Within PBEsol ΔSCF on HSE06 geometries, an O atom (bonded to 1 H at 0.99 Å and 2 Al at 1.82 to 1.83 Å; bonded to the added H; 4.6 Å into the amorphous Al2O3 from the interface) at an O vacancy with added 2 H (charge +2; 3.0 Å into the amorphous Al2O3 from the interface) in a stack of amorphous Al2O3 on amorphous SiO2 (remark: atoms' shifts narrowly missed their lab check; one small model of the interface) is found to have a ΔBE(O 1s) vs. the interior mean of defect-free amorphous Al2O3 of 3.18 eV, an initial-state O 1s CLS vs. the mean line of the defect-free a-Al2O3 interior of 2.78 eV and an O 1s CLS, screening part (ref. mean line inside defect-free a-Al2O3) of 0.40 eV. Within PBEsol ΔSCF on r²SCAN geometries, the v_Ga-In_Ga complex in monoclinic Ga2O3 (charge -3, on the Ga site with 4 O at 1.84 to 1.87 Å, the Ga site with 4 O at 1.84 to 1.87 Å, the Ga site with 4 O at 1.84 to 1.87 Å and the Ga site with 6 O at 1.94 to 2.08 Å, atom: O with 3 Ga at 1.98 to 2.02 Å and 1 In at 2.11 Å, 1.9 Å from the defect) (remark: such values missed their lab check) is found to have an O 1s core-level shift relative to the same site in the perfect crystal of -1.46 eV and an O 1s binding energy minus its site-averaged value in the defect-free lattice of -1.35 eV. An O atom (neighbours Zn at 1.94 Å (which has 3 O), Zn at 1.98 Å (4 O), Zn at 2.05 Å (4 O), Zn at 2.25 Å (3 O); 2.91 Å from the defect) at an O vacancy (charge 0; the missing O was bonded to 1 In and 3 Zn; nearest metals Zn at 1.5 Å, Zn at 2.0 Å, Zn at 2.4 Å, In at 2.5 Å and Zn at 3.1 Å) in amorphous In-Zn-O with In:Zn = 1:5 was studied in HSE06 ΔSCF on r²SCAN geometries (remark: not checked against measurements; a learned potential made the glass), where its O 1s binding energy relative to the average for oxygen in the defect-free film equals -0.38 eV. Within PBEsol ΔSCF on r²SCAN+rVV10 geometries, an O atom (bonded to C and Si, and to W of the surface; one of 2 alike) of intact adsorbed Si(OEt)4 on adsorbate-free W(110) (at a coverage of 0.88/nm²) (remark: not checked against measurements; partly dissociated, with a bond stretched by over 18%; at best metastable, as a reacted form is lower) is found to have a core-level O 1s binding-energy shift (relative to O bonded to C and Si in gaseous Si(OEt)4, after adding the adsorbate-free surface's work function) of -0.44 eV.